DFT results

ordered ZnS0.25Se0.75 [Amm2], -1% uniaxial strain along [010] by r2SCAN meta-GGA → a-axis length 3.957 Å, b 7.835 Å, unit cell dimension c 11.25 Å, mass density 5.049 g cm⁻³, average nearest-neighbour interatomic distance 2.389 Å, minimum first-shell coordination distance d_min of S 2.347 Å
Y4SiO8 [C2/m], at 1.5 GPa by GGA-PBEsol → volume per atom 13.3 A^3/atom
Zr2VMnGe2 [P-4m2] by GGA-PBEsol (remark: doubtful; without LO-TO splitting) → top zone-centre optical mode 324 cm⁻¹
Y3Si7 [Cmmm] by GGA-PBEsol → volume per atom 18.4 A^3/atom